{"compound": "Zr8Ge8Sb2AsTe5", "space_group": "P4mm", "method": "DFT (r2SCAN)", "bulk modulus [GPa]": 97}
{"compound": "actinium beryllium oxide (Ac4Be3O9)", "space_group": "P21", "method": "DFT (r2SCAN)", "bulk modulus [GPa]": 102}
{"compound": "CuAl3O6", "space_group": "Cm", "method": "DFT (r2SCAN)", "bulk modulus [GPa]": 190}
{"compound": "Sc2ZrRe5 intermetallic", "space_group": "R-3m", "method": "DFT (r2SCAN)", "bulk modulus [GPa]": 226}
{"compound": "BiScS3", "space_group": "Fddd", "method": "r2SCAN+rVV10", "bulk modulus [GPa]": 41}
{"compound": "NiPSe", "space_group": "Pbcn", "method": "r2SCAN+rVV10", "bulk modulus [GPa]": 69}
{"compound": "barium niobium oxide (Ba2Nb5O9)", "space_group": "P4/mmm", "method": "DFT (r2SCAN)", "bulk modulus [GPa]": 194}
{"compound": "NbMo3Co4Si4", "space_group": "C2", "method": "DFT (r2SCAN)", "bulk modulus [GPa]": 256}
{"compound": "scandium zirconium vanadium nitride (ScZr2V3N3)", "space_group": "Pmmn", "method": "DFT (r2SCAN)", "bulk modulus [GPa]": 219}
{"compound": "Mn3Co3Ga2 intermetallic", "space_group": "Pmmm", "method": "DFT (r2SCAN)", "bulk modulus [GPa]": 103}
{"compound": "Lu2Pd2Pb intermetallic", "space_group": "P4/mbm", "method": "DFT (r2SCAN)", "bulk modulus [GPa]": 97}
{"compound": "gallium tantalum fluoride (GaTaF6)", "space_group": "Ia-3", "method": "DFT (r2SCAN)", "bulk modulus [GPa]": 21}
{"compound": "ThMn7Pt24", "space_group": "Amm2", "method": "DFT (r2SCAN)", "bulk modulus [GPa]": 211}
{"compound": "Ba16LaCu7TaTe7O48", "space_group": "P4/mmm", "method": "r2SCAN+U", "bulk modulus [GPa]": 121}
{"compound": "LiMgAs", "space_group": "F-43m", "method": "r2SCAN+rVV10", "bulk modulus [GPa]": 52}
{"compound": "Ga(OH)2Cl", "space_group": "P21/c", "method": "DFT (r2SCAN)", "bulk modulus [GPa]": 29}